DFT results

Task: estimate the HSE06 result for an O self-interstitial in monoclinic zirconium dioxide (charge +1, spin 1/2, about C1 symmetry, nucleus: Zr with 8 O at 2.07 to 2.59 Å, 2.59 Å from the atom with the most spin) (remark: this charge is never the stable one; the isotropic part is numerically unsure by about 3 MHz; the isotropic part lacks core polarization).
Answer: ⁹¹Zr hyperfine interaction tensor eigenvalue closest to zero 2.87 MHz, zirconium-91 principal hyperfine coupling (intermediate in magnitude) 3.00 MHz and largest-magnitude principal value of the ⁹¹Zr hyperfine tensor 3.18 MHz